First-principles data

HfTaC [P3m1] | DFT-r2SCAN | D(E) averaged from about 0.2 eV below to about 0.2 eV above E_F: 0.855 states/eV per atom | average v_F: 3.182 10⁵ m/s
VTaO4 [Cmmm], +0.5% (100) biaxial strain | DFT (LDA) | D(E) averaged from about 0.2 eV below to about 0.2 eV above E_F: 0.613 states/eV per atom | electron spin polarization in an energy window around E_F: 92.71 % | largest local magnetic moment (spin contribution): 1.725 μ_B
GaNbTe4 [P2/m] | rSCAN | D(E) averaged from about 0.2 eV below to about 0.2 eV above E_F: 0.491 states/eV per atom
L12 YIn3 | PW91 | D(E) averaged from about 0.2 eV below to about 0.2 eV above E_F: 0.459 states/eV per atom | arithmetic mean of the Voigt and Reuss shear moduli: 24.16 GPa | aggregate Young's modulus Y (VRH): 63.07 GPa | C11: 84.51 GPa | C12: 38.69 GPa | C44: 25.03 GPa
WTi2ZrN4 [P2/m], lattice parameters set to CrTi2ZrN4 values | PW91 | D(E) averaged from about 0.2 eV below to about 0.2 eV above E_F: 0.401 states/eV per atom
PbSi3Ge4 [P3m1] | SCAN | D(E) averaged from about 0.2 eV below to about 0.2 eV above E_F: 0.112 states/eV per atom
bcc Ta, +4.5% (110) biaxial strain | DFT (LDA) | D(E) averaged from about 0.2 eV below to about 0.2 eV above E_F: 1.476 states/eV per atom | average v_F: 5.418 10⁵ m/s
PtRu3SiGe3 [Pm] | DFT-PBEsol | D(E) averaged from about 0.2 eV below to about 0.2 eV above E_F: 0.491 states/eV per atom
AuNiPdSn [P3m1], -2.4% (11-20) biaxial strain | PBE+SOC | D(E) averaged from about 0.2 eV below to about 0.2 eV above E_F: 0.522 states/eV per atom | average v_F: 4.449 10⁵ m/s
TaMoSTe3 [P3m1], sheared by +0.75% between the [1-100] and [0001] axes | rev-vdW-DF2 | D(E) averaged from about 0.2 eV below to about 0.2 eV above E_F: 0.617 states/eV per atom | elastic strain energy: 0.045 meV atom⁻¹ | shear stress component: 0.092 GPa
SnCuO2 [P4mm] | DFT (LDA) | D(E) averaged from about 0.2 eV below to about 0.2 eV above E_F: 0.409 states/eV per atom | average v_F: 3.441 10⁵ m/s
ThSbTe [P4/nmm], +0.5% (001) biaxial strain | DFT-r2SCAN | D(E) averaged from about 0.2 eV below to about 0.2 eV above E_F: 0.395 states/eV per atom | elastic strain energy: 0.464 meV atom⁻¹ | direction-averaged in-plane stress σ_ip (positive for tension): 0.561 GPa